{"compound": "amorphous InGaZnO4 cooled from the melt at 270 K/ps", "system": "O atom (bonded to 1 In, 2 Ga and 1 Zn; to 1 In and 2 Ga without the defect; 3.92 Å from the defect) at an O vacancy holding one H (charge +1; as H on metal; the missing O was bonded to 1 In and 3 Zn; nearest metals Zn at 1.9 Å, Zn at 1.9 Å, Zn at 2.3 Å, In at 2.4 Å and Ga at 3.6 Å)", "method": "LAK on r2SCAN geometries", "remark": "such values missed their lab check; a learned potential made the glass", "¹⁷O quadrupolar coupling constant C_Q [MHz]": 2.63}